First-principles data

adsorbed Al(C2H5)2 on Al/Ir-terminated IrAl(110) by rev-vdW-DF2 → shortest bond from adsorbate Al to surface Ir 2.40 Å, shortest bond from adsorbate Al to surface Al 2.80 Å, shortest bond from adsorbate C to surface Ir 2.25 Å, longest Al-C bond length within the adsorbate 2.38 Å, longest C-C bond length within the adsorbate 1.54 Å, Al-H bond length within the adsorbate 2.02 Å